Calculated properties

PBEsol + Landauer transport predicts that the C54 TiSi2(001) / 6.8 F atoms per nm² / C54 TiSi2(001) junction (listed from the bottom up, close-packed rows parallel, with a the shortest axis and c the longest) (remark: the same calculation in r2SCAN missed its lab check on sharp joins of pure metals; an idealized interface; a lower structure may exist) has a Sharvin-corrected specific resistance of 2.53 fΩ m², an average probability of electron reflection of 57.6 % and an area-normalised Landauer conductance, G/A of 0.2281 ×10¹⁵ S/m². r2SCAN + a Boltzmann size-effect model predicts that Pd3In (Pm-3m, cubic) (averaged over orientations, single crystal with fully diffuse surfaces) (remark: not checked against measurements; its bulk resistivity comes from a calculation that missed its lab check) has a square-wire resistivity at 295 K and 5 nm linewidth of 31.3 μΩ cm, a square-wire resistivity at 295 K and 10 nm linewidth of 20.9 μΩ cm, a square-wire resistivity at 295 K and 20 nm linewidth of 15.4 μΩ cm and a square-wire resistivity at 295 K and 50 nm linewidth of 12.0 μΩ cm. DFT (r2SCAN) gives an O atom (bonded to 1 In, 1 Ga and 2 Zn; 3.32 Å from the defect) at an O vacancy holding one H (charge -1; as H on metal; the missing O was bonded to 1 In, 1 Ga and 1 Zn; nearest metals Ga at 1.8 Å, Zn at 2.1 Å, In at 2.6 Å, Zn at 2.7 Å and Zn at 3.3 Å) in amorphous InGaZnO4 (a-InGaZnO4) (remark: not checked against measurements; a learned potential made the glass; it may ionize in a larger cell; metals trap two of the electrons, and in HSE06 such forms are almost never as stable as charge +1; includes a lasting rearrangement of the glass; without the cell's charged background, about 0.2 eV higher per unit of positive charge; with the core hole its sign may differ) an initial-state ΔBE(O 1s) vs. the O mean in the defect-free film of 0.09 eV and an O 1s binding energy shift in the initial-state approximation, relative to the same atom without the defect of 0.30 eV. r2SCAN + T-matrix and Boltzmann transport predicts that a Ge atom occupying a Sb lattice site in AlSb (charge -1, no free-carrier scattering, 1e20 defects/cm³) (remark: this method missed its lab check on dopants that give free carriers; the defect's scattering is probably a little low) has a ⟨τ_ph-def⁻¹⟩ at 0.5 THz (IFC perturbation only) of 0.0012 ns⁻¹, a ⟨τ_ph-def⁻¹⟩ at 1 THz (IFC perturbation only) of 0.031 ns⁻¹, a ⟨τ_ph-def⁻¹⟩ at 1.5 THz (IFC perturbation only) of 0.55 ns⁻¹, a ⟨τ_ph-def⁻¹⟩ at 2 THz (IFC perturbation only) of 3.2 ns⁻¹ and a ⟨τ_ph-def⁻¹⟩ at 3 THz (IFC perturbation only) of 3.2 ns⁻¹. B2GP-PLYP-D3(BJ)//ωB97X-D3(BJ) predicts that the gas-phase dissociative electron attachment e⁻ + Mo(O)MeCl → MoOCl + CH3⁻ (remark: not checked against measurements) has a thermochemical threshold at 0 K of 2.85 eV. PBEsol + Landauer transport gives the (30-32) twin boundary in WC-type TaN (remark: the same calculation in r2SCAN missed its lab check on pure metals' clean boundaries; a lower structure may exist; sensitive to the cell, as the crystal has few channels; its magnetic state is unsure) a specific resistance of the spin-up channel of 190 fΩ m² and an AR_↓ of 190 fΩ m². r2SCAN+rVV10 predicts that a 180° wall with an (100) wall plane in the polar o-phase (Pca2_1) of HfO2 (with the tetragonal pattern reversed and the polar layers in register, strained across the polar axis by +3% along a and 0% along b) (remark: not checked against measurements) has a domain wall energy density of 328.1 mJ/m², an E_b for moving the whole wall by one step via oxygen crossing the cation plane of 27.1 mJ/m², a field that removes the barrier for the whole wall to move at 0 K (with oxygen crossing the cation plane) of 2.5 MV/cm, a polarization difference across the wall, with oxygen crossing the cation plane of 142.9 μC/cm2 and an expansion across the domain wall of -10 pm. DD-r2SCAN gives Pt in an interstitial position in α-quartz SiO2 (net spin 0 μB at charge 0 and 1 μB at charge -1) (remark: one charge is never the lowest (negative U); one vibration describes it poorly; such values missed their lab check) a S (q = 0, from the q = -1 geometry) of 130, a ħΩ (charge 0, 0/-1 configuration coordinate) of 14 meV, a S (q = -1, from the q = 0 geometry) of 170, a ħΩ (charge -1, 0/-1 configuration coordinate) of 12 meV and a spectral width of the emission at T = 0 K (h⁺ capture, initial q = -1) of 0.54 eV. hybrid DFT (HSE06) gives hydrogen interstitial (H_i) in amorphous Ga-Zn oxide with Ga:Zn = 1:1 (mean over 18 sites with 2 Zn around the site, Fermi level at the conduction band minimum, against ½H2) (remark: a learned potential made the glass; not checked against measurements) an E_f (q = -1, hydride only at q = -1) of 0.50 eV. r2SCAN on HSE06 geometries predicts that a vacancy of Si in ZrSiO4 (I41/amd) (charge -3, spin 1/2, about Cs symmetry, nucleus: O with 2 Zr at 1.91 to 1.98 Å, 2.62 Å from the atom with the most spin) (remark: this charge is never the stable one) has a ¹⁷O NQCC of 1.94 MHz and a ∫(ρ↑ − ρ↓) dV over the atom's Voronoi cell of 0.019 electrons. DD-PBE0 predicts that one added water molecule (whole or as two hydroxyls) in amorphous In-Zn oxide (In:Zn = 1:3) (Fermi level at the conduction band minimum, against water vapour) (remark: a learned potential made the glass; not checked against measurements, and a related check on crystals missed; without dispersion; the sites that gave a value needn't be typical) has a standard deviation over sites beside voids of the formation energy (charge 0, as a whole molecule) of 0.33 eV. ωB97M-V//ωB97X-D3(BJ) gives gaseous FeO(OH) (name: hydroxooxoiron) (remark: a ground state's spin is unsure) a ground-state 2S + 1 value of 6. rev-vdW-DF2 predicts that CH2CCCH* → CH2CC* + CH* on Rh(211) (remark: not checked against measurements) has a ΔE_rxn (species adsorbed separately) of -0.57 eV. hybrid DFT (HSE06) gives B in an interstitial position in 3C-SiC (remark: a lower state may be missing; this method missed its lab check) a most positive stable charge state of 3 e and a lowest thermodynamically stable charge state of 0.00 e. transition-state theory on optB88-vdW//r2SCAN+rVV10 predicts that the reaction C4H12NOSi* + H2 → C4H13NOSi + H* at a full inhibitor layer of bis(dimethylamino)dimethylsilane (bound by SiMe2(NMe2)2 + H* → SiC4H12N* + C2H7N; 3.1 per nm²) on amorphous Ta2O5 with 4.7 OH per nm² (1.27 nm² cell, gas at 10 Pa) (remark: r2SCAN+rVV10 missed its lab check on layers' densities and losses; an unconfirmed saddle; one patch of a glass that a learned potential made; the slab has a lower form; with estimated vibrations) has an Arrhenius activation energy E_a with the adsorbed state as initial state, T = 250 °C of 1.75 eV, a log10(k/s⁻¹) from the adsorbed state at 250 °C of -6.6, a log10(k_−1/s⁻¹) for the reverse step at 250 °C of 11.7 and a lg of the reactive collision probability at the surface at 250 °C of -20.3. scalar-relativistic ωB97M-V predicts that a single gas-phase pair of neutral N and Cr atoms (lowest electronic state found, relative to the separate atoms) (remark: not checked against measurements) has a two-body interaction energy at 0.8 Å separation of 57.21 eV, a two-body interaction energy at 0.9 Å separation of 30.04 eV, a two-body interaction energy at 1 Å separation of 15.01 eV, a two-body interaction energy at 1.1 Å separation of 6.350 eV, a two-body interaction energy at 1.2 Å separation of 1.318 eV and a two-body interaction energy at 1.3 Å separation of -1.441 eV. r2SCAN+rVV10 predicts that a free-standing (011) film of 8 cation layers cut from polar orthorhombic (Pca21) ZrO2 (polar axis c, with 1 × (O replaced by 2 Cl) on each face per 38 Å² cell, faces named by its polarization as cut) (remark: not checked against measurements; the film left that phase as it relaxed, and what it became depends on the search) has a mean bond length of Cl bound to 1 cation (at the polarization's positive face) of 2.38 Å, a mean Bader charge of Cl bound to 1 cation (at the polarization's positive face) of -0.64 e, a mean bond length of chlorine with 2 cation neighbours on the positively polarised face of 2.72 angstrom, an avg. Bader charge of Cl (CN = 2, +P surface) of -0.71 e, a mean bond length of oxygen with 3 cation neighbours on the positively polarised face of 2.09 angstrom and an avg. Bader charge of O (CN = 3, +P surface) of -1.29 e. CCSD(T)//PBE0-D3(BJ) predicts that the gas-phase reaction Zr(OMe)4 + H2S → Zr(OMe)3(SH) + MeOH (remark: not checked against measurements; the saddle lies below the separated products; the barrier from the reactants' complex may be much higher) has a single-step enthalpy barrier at 298 K from separated reactants of 13.3 kJ/mol. LC-ωPBE-D3(BJ)/SMD//B3LYP-D4 predicts that aqueous Al-O scission with HBr as the etching species (Al(OH)2(H2O)-OAl(OH)2(H2O) cluster for Al2O3) (3 further explicit waters, etchant at 1 mol/L, its parts already together, an alternative to the lowest path found, a path on which the metal first binds the new group) (remark: this method missed its lab check; the metal has fewer neighbors than in many solids, so may react far more easily than its film; the metal may hold too few waters; ωB97M-V's barriers on metals are below measured ones; forms with a further bridge, which can be much lower, were left out) has an overall free-energy barrier ΔG‡ (25 °C, largest climb from the reactants or any earlier minimum) of 49.4 kJ/mol. dielectric-dependent range-separated hybrid r2SCAN gives free-standing single layer of 1T-SnSe2 with one adsorbed bismuth atom (remark: a shallow level, mostly set by the cell's size; depends on the cell's size; such values missed their lab check) a (+1/0) thermodynamic transition level above the valence band edge of 1.61 eV, a (+1/0) thermodynamic transition level below the conduction band edge of 0.75 eV and a Fermi-level position of the +1/0 charge-state transition, with the vacuum level as zero of -5.44 eV. r2SCAN-D4//ωB97X-D3(BJ) predicts that the gas-phase dissociation Bi(vinyl)2 → Bi(vinyl) + C2H3 (remark: not checked against measurements) has a D_0 of 2.04 eV. ωB97X-D3(BJ) gives gaseous CF3CO⁺ (singlet, cation of: trifluoroacetyl radical) a Hirshfeld charge on each F atom of 0.03 e, a least positive carbon partial atomic charge (Hirshfeld) of 0.35 e, a maximum Hirshfeld atomic charge q_max(C) of 0.43 e and a net atomic charge of oxygen in the Hirshfeld scheme of 0.12 e. r2SCAN+rVV10 gives a bilayer of WSSe (S-W-Se from the bottom) on MoSe2 in AbA CaC stacking (sites lettered from the bottom, anions in capitals, strained to a common lattice) (remark: not checked against measurements) a total energy minus that of the AbA BcB stacking sequence of 4.40 meV per unit cell, a vertical separation between the closest atomic planes of neighboring layers of 3.196 angstrom, a potential step (top vacuum minus bottom vacuum) of 721.8 mV, an interlayer C-mode frequency (rigid-layer approximation) of 15.3 1/cm, a layer-breathing phonon frequency with the layers treated as rigid of 27.9 1/cm and a sheet density of electrons donated by the lower layer to the upper layer of -0.33 ×10¹² cm⁻². r2SCAN+rVV10 predicts that wurtzite AlN co-doped with Sr (25% of cation sites) and Ti (25% of cation sites) (stress-free, one quasi-random Al24Sr12Ti12N48 cell) has a mean Z*_⊥(Al), perpendicular to c of 2.75 e, a mean BEC of Al along c of 2.86 e, a mean Z*_⊥(Sr), perpendicular to c of 2.36 e, a mean BEC of Sr along c of 2.42 e, a mean Z*_⊥(Ti), perpendicular to c of 3.46 e and a mean BEC of Ti along c of 3.38 e. r2SCAN+rVV10 predicts that initially bare Ge(100), with buckled dimers (p(2×2)), after adsorbing 9.4 F per nm² (1.28 nm² cell) (remark: a rebuilt layer, which a real surface needn't reach; this method missed its lab check on level shifts) has a highest occupied energy level of the slab with respect to vacuum of -7.32 eV and a conduction band edge position of the slab vs. vacuum of -6.04 eV. DFT (r2SCAN) gives an In atom (bonded to 5 O; 3.77 Å from the defect) at interstitial H (charge -1; as H on metal; nearest metals In at 1.8 Å, In at 2.0 Å, In at 2.8 Å, In at 3.0 Å and In at 3.4 Å) in a-InGaZnO (In:Ga:Zn = 3:1:2) (remark: not checked against measurements; a learned potential made the glass; usually not the lowest form at this charge; includes a lasting rearrangement of the glass; without the cell's charged background, about 0.2 eV higher per unit of positive charge; with the core hole its sign may differ) an initial-state ΔBE(In 1s) vs. the In mean in the defect-free film of 0.39 eV and an In 1s binding energy shift in the initial-state approximation, relative to the same atom without the defect of -0.07 eV. a collision-limit estimate on r2SCAN-D4//PBE0-D3(BJ) predicts that the gas-phase reaction Si(SiH3)Cl3 → Si(SiH3)Cl2 + Cl (remark: not checked against measurements) has an upper-bound log10 k(p→∞) at 200 °C, with k in s⁻¹ of -30.5, an upper-bound log10 k(p→∞) at 300 °C, with k in s⁻¹ of -22.1 and an upper-bound log10 k(p→∞) at 400 °C, with k in s⁻¹ of -16.2. r2SCAN+rVV10 predicts that a parallel-oriented BN bilayer during a lateral shift of its top layer from Ab Bc to Ab Ca stacking (under a vertical pressure of 8 GPa, sites lettered from the bottom, anions in capitals) (remark: this method missed its lab check) has a width of a shear domain wall in the Frenkel–Kontorova model of 3.93 nm. transition-state theory on r2SCAN+rVV10 predicts that HfCl4 adsorbed on pristine amorphous Al2O3 (1.11 nm² cell) (remark: one patch of a glass that a learned potential made) has an Arrhenius activation energy for molecular desorption (250 °C) of 2.97 eV, a log₁₀ of the Arrhenius prefactor for desorption of the intact molecule, in s⁻¹, at 250 °C of 17.7, a log10 of the rate coefficient for molecular desorption in s⁻¹ at 150 °C of -17.7, a log10 of the rate coefficient for molecular desorption in s⁻¹ at 250 °C of -10.9, a log10 of the rate coefficient for molecular desorption in s⁻¹ at 350 °C of -6.4 and a log10 of the rate coefficient for molecular desorption in s⁻¹ at 450 °C of -3.1. r2SCAN-D4/SMD//B3LYP-D4 gives aqueous Sn-O scission with NH3 as the etching species (Sn(OH)3-OSn(OH)3 cluster for SnO2) (3 further explicit waters, etchant at 1 mol/L, a path on which the metal first binds the new group) (remark: this method missed its lab check; the change with temperature is unreliable; the metal has fewer neighbors than in many solids, so may react far more easily than its film; the metal may hold too few waters; ωB97M-V's barriers on metals are below measured ones; forms with a further bridge, which can be much lower, were left out) a base-10 logarithm of the per-bond Eyring rate in s⁻¹ at 80 °C and an etchant concentration of 1 mol L⁻¹ of 4.1. r2SCAN+rVV10 on rescaled rev-vdW-DF2 geometries gives Ga in place of one Ru atom in the top plane of the stepped Ru(10-15) surface (remark: the same calculation in rev-vdW-DF2 missed its lab check on pure metals) an energy change on replacing one ruthenium atom with gallium drawn from gaseous GaH3 less 3/2 H2, the removed atom going to solid ruthenium of -3.59 eV and an impurity segregation energy, E(this site) − E(same site type 3.9 Å deep) of -1.83 eV. hybrid DFT (HSE06) predicts that a vacant O site near the interface of (001)-oriented monoclinic HfO2 on amorphous SiO2 (6.2 Å into the amorphous SiO2 from interface 2, at a site bonded to 2 Si) (remark: one site in one model; includes a wider rearrangement of the stack; not converged with the cell's size; this method missed its lab check) has a Hubbard U of the defect level, U_eff, with q = +1 as the middle charge state of -1.09 eV.